Computed values

When In3Al3N4P2 (Cm) is calculated with GGA-PBEsol, the mean distance from the In site to its first shell of neighbours is 2.286 Å.

When In5AlN4P2 (Cm) is calculated with GGA-PBE (remark: doubtful: the result may have an error that comes from the set-up or the analysis), the mean distance from the In site to its first shell of neighbours is 2.282 Å.

We ran GGA-PBE on Ga1 In3 O8 Zn2 (No. 8) and found that its mean distance from the In site to its first shell of neighbours is 2.195 Å.

When As8 B5 In3 (No. 6) is calculated with r2SCAN meta-GGA, the mean distance from the In site to its first shell of neighbours is 2.618 Å.